Calculated properties

Within CCSD(T)//ωB97X-D3(BJ), the gas-phase ion-pair formation e⁻ + MoCl3Br2 → MoCl2Br2⁺ + Cl⁻ + e⁻ (remark: not checked against measurements; some of this molecule's thresholds have a large triples correction) is found to have a 0 K thermochemical limit for the reaction of 6.91 eV.
the gas-phase ion-pair dissociation e⁻ + MnBr₂ → MnBr⁺ + Br⁻ + e⁻ was studied in B2GP-PLYP-D3(BJ)//ωB97X-D3(BJ) (remark: not checked against measurements), where its 0 K thermochemical limit for the reaction equals 8.41 eV.
the loss of O⁻ from SbO₂F on gas-phase electron attachment to leave neutral SbOF was studied in B2GP-PLYP-D3(BJ)//ωB97X-D3(BJ) (remark: not checked against measurements), where its 0 K thermochemical limit for the reaction equals 0.65 eV.
the gas-phase dissociative electron attachment e⁻ + Ta(iPr)Cl4 → TaCl4 + iPr⁻ was studied in ωB97M-V//ωB97X-D3(BJ) (remark: not checked against measurements), where its 0 K thermochemical limit for the reaction equals 2.31 eV.
the gas-phase ion-pair formation e⁻ + Hthd → (CH3)3CCCHC(O)C(CH3)3⁺ + OH⁻ + e⁻ (parent molecule: 2,2,6,6-tetramethyl-3,5-heptanedione (enol)) was studied in PBE0-D3(BJ)//ωB97X-D3(BJ) (remark: not checked against measurements), where its 0 K thermochemical limit for the reaction equals 10.43 eV.
Within ωB97M-V//ωB97X-D3(BJ), the gas-phase dissociative electron attachment e⁻ + Pd(PF3)2 → Pd(PF3)⁻ + PF3 (remark: not checked against measurements) is found to have a 0 K thermochemical limit for the reaction of 0.65 eV.
Within r²SCAN-D4//ωB97X-D3(BJ), the ionizing collision of an electron with a free InH₂(NH₂) molecule producing InH(NH₂) + H⁺ + 2e (remark: not checked against measurements) is found to have a 0 K thermochemical limit for the reaction of 16.54 eV.
dissociative electron ionisation of an isolated HO₂ molecule into OH⁺, atomic oxygen and 2 outgoing electrons (parent molecule: hydroperoxyl radical) was studied in PBE0-D3(BJ)//ωB97X-D3(BJ) (remark: not checked against measurements), where its 0 K thermochemical limit for the reaction equals 15.84 eV.
Within PBE0-D3(BJ)//ωB97X-D3(BJ), the Br⁻ + Sc channel in DEA to gaseous ScBr (remark: not checked against measurements; a ground state's spin is unsure) is found to have a 0 K thermochemical limit for the reaction of 0.83 eV.
Within r²SCAN-D4//ωB97X-D3(BJ), the gas-phase dissociative ionization e⁻ + SnF4(OMe2) → SnF4⁺ + Me2O + 2 e⁻ (remark: not checked against measurements) is found to have a 0 K thermochemical limit for the reaction of 14.56 eV.
Within ωB97M-V//ωB97X-D3(BJ), the gas-phase dissociative electron attachment e⁻ + Mo(OH)4 → Mo(OH)3 + OH⁻ (remark: not checked against measurements) is found to have a 0 K thermochemical limit for the reaction of 1.87 eV.
the LuBr⁻ + Br dissociation channel of electron attachment to an isolated LuBr₂ molecule was studied in r²SCAN-D4//ωB97X-D3(BJ) (remark: not checked against measurements), where its 0 K thermochemical limit for the reaction equals 3.63 eV.